Simulation summary

| Crystal | Symmetry | Method | Result |
|---|---|---|---|
| BaAcMnS4 | Cmcm | r²SCAN | occupied Ac 5f band centre relative to E_F -2.64 eV; number of electrons in occupied 3p states per S atom 4.9; occupied S 3p band centre relative to E_F -2.70 eV |
| CuV3O8 | #8 | r²SCAN | magnetization M 0.00 Bohr magnetons per atom |
| Sc6Ir5Au | Cmmm | r²SCAN | volumetric mass density 11.6 g/cm³ |
| Fe5SiB2 | #140 | r²SCAN | ρλ along the worst axis 14.0 ×10⁻¹⁶ Ω m²; spin polarization of the current 43 % |